Relaxed structures from a DFT study of these cases:
- the reaction Ti* + Hdmae(g) → Ti(dmae)* + H* (on O) (dmae = 2-dimethylaminoethoxide) at a top Ti atom (originally bonded to 5 O) on bare anatase TiO2(101)
- a top Ti atom (originally bonded to 5 O) carrying 1 dmae (the surface has 1 H on its O atoms; dmae = 2-dimethylaminoethoxide) on bare anatase TiO2(101)

They can include metastable forms and reference structures, such as a clean host or a free molecule. Learned potentials proposed many of the starting structures, and made any amorphous part.

A slab (C4H11NO129Ti64), relaxed in r2SCAN+rVV10 with the first 48 atoms held:
209
Lattice="12.7285 0 0 -3.7716 12.1569 0 0 0 32.5" pbc="T T F"
O 11.499 0.903 6
O 6.255 2.423 6
O 1.01 3.942 6
O 8.494 5.462 6
O 3.249 6.982 6
O -1.995 8.501 6
O 5.488 10.021 6
O 0.244 11.54 6
O 8.688 0.63 6.66
O 3.443 2.15 6.66
O 10.927 3.67 6.66
O 5.682 5.189 6.66
O 0.438 6.709 6.66
O 7.922 8.229 6.66
O 2.677 9.748 6.66
O -2.568 11.268 6.66
Ti 2.732 0.33 6.878
Ti 10.216 1.849 6.878
Ti 4.971 3.369 6.878
Ti -0.273 4.889 6.878
Ti 7.211 6.408 6.878
Ti 1.966 7.928 6.878
Ti 9.45 9.448 6.878
Ti 4.205 10.967 6.878
Ti 12.449 0.203 7.408
O 1.151 1.494 7.402
Ti 7.205 1.722 7.408
O 8.635 3.014 7.402
Ti 1.96 3.242 7.408
O 3.39 4.533 7.402
Ti 9.444 4.762 7.408
O -1.854 6.053 7.402
Ti 4.199 6.281 7.408
O 5.63 7.573 7.402
Ti -1.045 7.801 7.408
O 0.385 9.092 7.402
Ti 6.439 9.32 7.408
O 7.869 10.612 7.402
Ti 1.194 10.84 7.408
O 2.624 12.132 7.402
O 10.98 1.286 8.378
O 5.735 2.806 8.378
O 0.491 4.326 8.378
O 7.974 5.845 8.378
O 2.73 7.365 8.378
O -2.515 8.884 8.378
O 4.969 10.404 8.378
O -0.276 11.924 8.378
O 7.546 1.471 9.446
O 9.786 4.511 9.445
O -0.701 7.551 9.447
O -3.703 12.108 9.45
O 2.308 2.986 9.466
O 4.541 6.025 9.452
O 6.783 9.07 9.451
O 1.538 10.585 9.456
Ti 11.389 0.993 10.322
Ti 6.129 2.509 10.318
Ti 0.928 4.003 10.315
Ti 8.378 5.545 10.32
Ti 3.129 7.06 10.323
Ti -2.109 8.587 10.321
Ti 5.372 10.109 10.321
Ti 0.129 11.629 10.306
O 4.7 1.221 10.389
O -0.542 2.745 10.38
O 6.935 4.265 10.381
O 1.696 5.78 10.382
O 9.173 7.307 10.377
O 3.932 8.823 10.378
O -1.309 10.344 10.382
O 6.173 11.862 10.378
O 2.377 0.59 10.94
O 9.859 2.114 10.923
O 4.615 3.63 10.941
O -0.634 5.155 10.924
O 6.85 6.672 10.932
O 1.609 8.19 10.931
O 9.092 9.713 10.934
O 3.847 11.229 10.927
Ti 8.435 0.825 10.977
Ti 10.68 3.869 10.981
Ti 5.423 5.381 10.991
Ti 0.174 6.887 10.982
Ti 7.663 8.419 10.985
Ti 2.431 9.925 10.998
Ti -2.827 11.46 10.991
Ti 3.196 2.329 11.07
O 12.242 0.359 11.844
O 6.986 1.872 11.842
O 9.236 4.921 11.838
O -1.257 7.953 11.841
O 6.22 9.472 11.848
O 0.988 10.999 11.848
O 1.749 3.398 11.859
O 3.989 6.443 11.85
O 8.76 0.568 12.939
O 11.004 3.613 12.945
O 0.524 6.66 12.95
O 3.527 2.088 12.999
O 5.756 5.131 12.957
O 7.997 8.175 12.953
O 2.766 9.686 12.978
O -2.485 11.213 12.962
Ti 12.586 0.12 13.813
Ti 7.306 1.632 13.787
Ti 2.14 3.106 13.82
Ti 9.574 4.667 13.801
Ti 4.314 6.178 13.814
Ti -0.915 7.712 13.806
Ti 6.562 9.239 13.806
Ti 1.3 10.767 13.751
O 5.905 0.328 13.909
O 0.669 1.853 13.878
O 8.136 3.379 13.854
O 2.901 4.892 13.876
O 10.381 6.418 13.86
O 5.131 7.939 13.895
O -0.117 9.463 13.859
O 7.375 10.975 13.86
O 11.066 1.232 14.396
O 5.823 2.74 14.448
O 0.567 4.268 14.397
O 8.059 5.786 14.407
O -2.433 8.822 14.417
O 5.053 10.343 14.44
Ti 5.858 12.11 14.449
Ti -0.853 2.996 14.466
Ti 6.623 4.496 14.469
Ti 1.358 5.998 14.468
O 2.818 7.296 14.455
Ti 8.859 7.537 14.463
Ti 3.63 9.037 14.522
Ti -1.639 10.582 14.488
O -0.192 11.857 14.455
Ti 4.413 1.43 14.701
O 8.216 0.993 15.325
O 10.454 4.027 15.337
O -0.045 7.057 15.342
O 7.445 8.578 15.347
O 2.152 10.086 15.343
O 2.947 2.506 15.395
O 5.2 5.536 15.353
O -3.053 11.625 15.357
O -0.46 2.7 16.416
O 7.031 4.249 16.406
O 1.735 5.692 16.414
O 9.249 7.253 16.419
O -1.275 10.265 16.437
O 6.262 11.852 16.393
O 4.762 1.186 16.531
O 3.974 8.826 16.518
Ti 2.431 9.951 17.214
Ti 8.49 0.766 17.312
O 3.298 11.621 17.344
O 1.871 0.949 17.423
Ti 3.364 2.182 17.423
O 9.366 2.497 17.361
Ti 10.793 3.775 17.379
O 4.118 3.982 17.414
Ti 5.51 5.262 17.361
O -1.145 5.532 17.38
Ti 0.296 6.812 17.38
O 6.304 7.074 17.415
Ti 7.784 8.372 17.353
O 1.059 8.558 17.364
O 8.569 10.095 17.394
Ti -2.715 11.382 17.401
Ti 0.305 2.144 17.918
Ti 7.788 3.664 17.901
Ti 2.508 5.123 17.902
Ti 10 6.687 17.924
Ti -0.513 9.702 17.936
Ti 6.984 11.296 17.898
Ti 4.835 8.162 18.009
O 12.294 0.319 18.149
O 7.085 1.875 18.087
O 4.043 6.361 18.13
O 6.282 9.46 18.09
O 1.008 10.907 18.143
O 1.812 3.342 18.163
O 9.314 4.871 18.169
O -1.197 7.883 18.191
Ti 5.617 0.549 18.42
O 9.42 0.025 18.77
O 11.735 3.078 18.794
O 6.484 4.593 18.779
O 1.27 6.13 18.797
O 8.7 7.647 18.788
O 3.306 9.158 18.834
O -1.792 10.661 18.817
O 4.189 1.56 18.922
O 6.375 0.134 20.026
H 7.337 0.15 20.11
H 1.779 8.662 20.128
C 2.826 8.985 20.155
N 5.07 8.032 20.319
H 5.396 5.954 20.443
H 6.865 6.934 20.354
H 3.316 6.92 20.471
H 5.189 10.145 20.451
H 6.727 9.284 20.62
H 2.878 9.943 20.679
C 5.862 6.876 20.777
C 3.675 7.898 20.789
C 5.669 9.264 20.872
H 5.926 6.876 21.872
H 3.632 7.95 21.884
H 5.562 9.269 21.963

A slab (C4H11NO129Ti64), relaxed in r2SCAN+rVV10 with the first 48 atoms held:
209
Lattice="12.7285 0 0 -3.7716 12.1569 0 0 0 32.5" pbc="T T F"
O 11.499 0.903 6
O 6.255 2.423 6
O 1.01 3.942 6
O 8.494 5.462 6
O 3.249 6.982 6
O -1.995 8.501 6
O 5.488 10.021 6
O 0.244 11.54 6
O 8.688 0.63 6.66
O 3.443 2.15 6.66
O 10.927 3.67 6.66
O 5.682 5.189 6.66
O 0.438 6.709 6.66
O 7.922 8.229 6.66
O 2.677 9.748 6.66
O -2.568 11.268 6.66
Ti 2.732 0.33 6.878
Ti 10.216 1.849 6.878
Ti 4.971 3.369 6.878
Ti -0.273 4.889 6.878
Ti 7.211 6.408 6.878
Ti 1.966 7.928 6.878
Ti 9.45 9.448 6.878
Ti 4.205 10.967 6.878
Ti 12.449 0.203 7.408
O 1.151 1.494 7.402
Ti 7.205 1.722 7.408
O 8.635 3.014 7.402
Ti 1.96 3.242 7.408
O 3.39 4.533 7.402
Ti 9.444 4.762 7.408
O -1.854 6.053 7.402
Ti 4.199 6.281 7.408
O 5.63 7.573 7.402
Ti -1.045 7.801 7.408
O 0.385 9.092 7.402
Ti 6.439 9.32 7.408
O 7.869 10.612 7.402
Ti 1.194 10.84 7.408
O 2.624 12.132 7.402
O 10.98 1.286 8.378
O 5.735 2.806 8.378
O 0.491 4.326 8.378
O 7.974 5.845 8.378
O 2.73 7.365 8.378
O -2.515 8.884 8.378
O 4.969 10.404 8.378
O -0.276 11.924 8.378
O 7.547 1.469 9.449
O 9.787 4.511 9.446
O -0.7 7.55 9.447
O -3.706 12.109 9.447
O 2.306 2.986 9.458
O 4.54 6.026 9.452
O 6.781 9.07 9.451
O 1.541 10.583 9.463
Ti 11.386 0.991 10.322
Ti 6.133 2.507 10.32
Ti 0.91 4.017 10.321
Ti 8.376 5.547 10.32
Ti 3.131 7.065 10.322
Ti -2.11 8.589 10.321
Ti 5.372 10.109 10.321
Ti 0.143 11.617 10.304
O 4.7 1.22 10.384
O -0.544 2.747 10.38
O 6.934 4.265 10.38
O 1.695 5.782 10.383
O 9.173 7.307 10.378
O 3.932 8.823 10.384
O -1.308 10.344 10.381
O 6.171 11.863 10.38
O 2.376 0.593 10.933
O 9.857 2.114 10.928
O 4.613 3.629 10.936
O -0.631 5.154 10.928
O 6.85 6.672 10.929
O 1.609 8.19 10.937
O 9.092 9.713 10.93
O 3.847 11.229 10.935
Ti 8.431 0.824 10.985
Ti 3.187 2.329 11.02
Ti 10.672 3.866 10.983
Ti 5.423 5.378 10.989
Ti 0.175 6.895 10.986
Ti 7.665 8.42 10.987
Ti 2.437 9.923 11.033
Ti -2.822 11.463 10.985
O 12.242 0.362 11.841
O 6.989 1.877 11.844
O 9.232 4.92 11.839
O -1.256 7.955 11.84
O 6.217 9.473 11.849
O 0.986 10.999 11.85
O 1.755 3.394 11.852
O 3.991 6.448 11.851
O 8.759 0.569 12.948
O 11.003 3.616 12.947
O 7.993 8.174 12.95
O 3.532 2.085 12.986
O 5.753 5.128 12.954
O 0.52 6.659 12.954
O 2.762 9.685 12.999
O -2.489 11.214 12.951
Ti 12.583 0.119 13.809
Ti 7.314 1.628 13.802
Ti 2.113 3.13 13.816
Ti 9.569 4.669 13.803
Ti 4.312 6.188 13.808
Ti -0.917 7.714 13.808
Ti 6.558 9.24 13.803
Ti 1.329 10.744 13.755
O 5.9 0.333 13.885
O 0.667 1.858 13.874
O 8.136 3.377 13.857
O 2.897 4.898 13.874
O 10.381 6.417 13.86
O 5.13 7.941 13.912
O -0.109 9.462 13.861
O 7.372 10.978 13.862
O 11.065 1.235 14.394
O 5.82 2.737 14.448
O 0.569 4.266 14.397
O 8.055 5.786 14.407
O -2.434 8.826 14.407
O -0.197 11.864 14.434
Ti -0.863 2.993 14.47
Ti 6.619 4.496 14.467
Ti 1.359 6.013 14.477
O 2.814 7.298 14.461
Ti 8.861 7.54 14.463
O 5.055 10.343 14.458
Ti -1.63 10.589 14.472
Ti 5.856 12.108 14.463
Ti 4.381 1.441 14.572
Ti 3.651 9.027 14.62
O 8.206 0.987 15.338
O 10.449 4.025 15.34
O 5.203 5.54 15.344
O -0.047 7.069 15.346
O 7.448 8.584 15.34
O -3.043 11.631 15.346
O 2.963 2.504 15.371
O 2.155 10.122 15.364
O -0.467 2.701 16.417
O 7.016 4.238 16.41
O 1.711 5.684 16.417
O 9.245 7.254 16.408
O -1.258 10.27 16.415
O 6.272 11.873 16.398
O 4.766 1.147 16.507
O 3.933 8.82 16.546
Ti 2.495 9.884 17.22
Ti 8.526 0.768 17.345
Ti 5.489 5.294 17.349
Ti 7.768 8.392 17.342
O 1.881 0.961 17.398
Ti 3.339 2.22 17.411
O 9.343 2.511 17.373
Ti 10.781 3.781 17.383
O 4.109 3.984 17.386
O -1.158 5.529 17.386
Ti 0.283 6.803 17.388
O 6.294 7.09 17.421
O 1.091 8.549 17.399
O 8.605 10.102 17.375
Ti -2.692 11.386 17.392
O 3.328 11.622 17.394
Ti 0.299 2.142 17.918
Ti 7.759 3.68 17.914
Ti 2.504 5.141 17.908
Ti 9.981 6.7 17.92
Ti -0.49 9.703 17.905
Ti 7.014 11.291 17.894
O 6.307 9.501 18.045
Ti 5.561 0.564 18.106
O 7.071 1.852 18.132
O 4.001 6.361 18.052
O 1.021 10.923 18.116
O 12.329 0.319 18.159
O 1.82 3.331 18.172
O 9.294 4.877 18.163
O -1.202 7.895 18.161
Ti 4.888 8.124 18.25
O 9.487 0.069 18.774
O 11.727 3.076 18.793
O 6.464 4.624 18.783
O 1.238 6.11 18.798
O 8.686 7.655 18.777
O -1.748 10.674 18.804
O 4.238 1.594 18.868
O 3.375 9.285 18.909
O 5.282 7.845 20.012
H 6.044 7.292 20.225
C 2.946 9.616 20.224
H 4.244 11.314 20.175
H 1.876 9.405 20.305
N 2.318 12.141 20.352
H 7.662 1.372 20.57
H 0.524 11.03 20.578
C 3.292 11.042 20.634
H 6.027 2.059 20.729
H 3.474 8.945 20.904
H 4.174 0.58 20.974
C 6.661 1.205 20.964
C 1.043 11.862 21.045
H 3.44 11.031 21.724
H 6.721 1.085 22.052
H 1.236 11.629 22.1
